First-principles data

Q: What does the study of doping limits (r2SCAN, against HSE06's band edges) give for BeCd3Se4 (P-43m)?
A: The n-type doping limit (E_CBM − EF) is -0.38 eV and the p-type Fermi level limit above Ev is -0.12 eV.

Q: What does the study of doping limits (r2SCAN+rVV10, against HSE06's band edges) give for Ga2Ca5As6 (Pbam)?
A: The n-type doping limit (E_CBM − EF) is -0.36 eV and the p-type Fermi level limit above Ev is -0.68 eV.

Q: What does the study of doping limits (r2SCAN+rVV10, against HSE06's band edges) give for half-Heusler SnNiTi?
A: The n-type doping limit (E_CBM − EF) is -0.79 eV and the p-type Fermi level limit above Ev is -0.24 eV.

Q: What does the study of doping limits (r2SCAN+rVV10, against HSE06's band edges) give for CdAg2SiTe4 (I-4)?
A: The n-type doping limit (E_CBM − EF) is 0.77 eV and the p-type Fermi level limit above Ev is 0.19 eV.

Task: estimate the the study of doping limits (r2SCAN+rVV10, against HSE06's band edges) result for Ca2Si5N8 (Cc).
Answer: n-type doping limit (E_CBM − EF) 0.61 eV and p-type Fermi level limit above Ev 0.95 eV

Task: estimate the the study of doping limits (r2SCAN, against HSE06's band edges) result for VZn2BiO6 (P-1).
Answer: n-type doping limit (E_CBM − EF) 0.44 eV and p-type Fermi level limit above Ev 1.22 eV

Q: What does the study of doping limits (r2SCAN+rVV10, against HSE06's band edges) give for Sn2Cu2Ca3P4 (P-3m1)?
A: The n-type doping limit (E_CBM − EF) is 0.01 eV, the p-type Fermi level limit above Ev is -1.04 eV and the lower of the n-type and p-type doping limits is -1.04 eV.

Task: estimate the the study of doping limits (r2SCAN+rVV10, against HSE06's band edges) result for GaK3Te3 (P2_1/c).
Answer: n-type doping limit (E_CBM − EF) 0.30 eV

Q: What does the study of doping limits (r2SCAN, against HSE06's band edges) give for Th3N4 (R-3m)?
A: The n-type doping limit (E_CBM − EF) is -0.13 eV and the p-type Fermi level limit above Ev is 0.75 eV.

Task: estimate the the study of doping limits (r2SCAN, against HSE06's band edges) result for Ga4HgSb4Te (R3m).
Answer: n-type doping limit (E_CBM − EF) -0.15 eV, p-type Fermi level limit above Ev 0.19 eV and lower of the n-type and p-type doping limits -0.15 eV

Q: What does the study of doping limits (r2SCAN+rVV10, against HSE06's band edges) give for TaCu3Te3S (R3m)?
A: The n-type doping limit (E_CBM − EF) is 0.49 eV, the p-type Fermi level limit above Ev is -0.32 eV and the lower of the n-type and p-type doping limits is -0.32 eV.

Q: What does the study of doping limits (r2SCAN, against HSE06's band edges) give for ZnGe2O5 (Cmcm)?
A: The n-type doping limit (E_CBM − EF) is -0.06 eV and the p-type Fermi level limit above Ev is 1.57 eV.

Task: estimate the the study of doping limits (r2SCAN, against HSE06's band edges) result for Ti3CaO7 (Pnma).
Answer: n-type doping limit (E_CBM − EF) -0.09 eV and p-type Fermi level limit above Ev 1.83 eV

Q: What does the study of doping limits (r2SCAN+rVV10, against HSE06's band edges) give for CaAl2Si2-type Mg2BaAs2?
A: The n-type doping limit (E_CBM − EF) is -0.71 eV, the p-type Fermi level limit above Ev is -0.05 eV and the lower of the n-type and p-type doping limits is -0.71 eV.

Task: estimate the the study of doping limits (r2SCAN+rVV10, against HSE06's band edges) result for Ag2InGaS4 (I-4).
Answer: n-type doping limit (E_CBM − EF) 0.28 eV and p-type Fermi level limit above Ev 0.12 eV

Q: What does the study of doping limits (r2SCAN+rVV10, against HSE06's band edges) give for wurtzite CdSe (P6_3mc)?
A: The n-type doping limit (E_CBM − EF) is -0.86 eV, the p-type Fermi level limit above Ev is -0.22 eV and the lower of the n-type and p-type doping limits is -0.86 eV.